{"compound": "CuC₃N₂H₄Cl₃", "space_group": "P-1, No. 2", "method": "r²SCAN+rVV10", "computed band gap [eV]": 1.27}
{"compound": "FeCm₄OS₆", "space_group": "P6₃mc, No. 186", "method": "HSE06", "computed band gap [eV]": 2.50}
{"compound": "Ba₂SrGeO", "space_group": "P4/mmm, No. 123", "method": "HSE06", "computed band gap [eV]": 0.00}
{"compound": "Mn₂Pd₂PtCu₂", "space_group": "C2/m, No. 12", "method": "r2SCAN", "computed band gap [eV]": 0.00}